Calculated properties

Crystal, Symmetry, System, Method, Result, experiment
Hg2Mo2O7, P-1, "point defect K_{Hg} (site 2 of 2), site fraction 1/8", rMS-RPBEl, calculated widest gap near the Fermi level 1.125 eV; calculated gap between filled and empty levels 0.331 eV, -
Zn2SeTe, I-42d, "(110) surface plane, 18.6 Å thick", N12-SX, calculated smallest direct gap 2.492 eV, "bulk ZnSe0.5Te0.5 (alloy, F-43m): band gap 2.12 eV"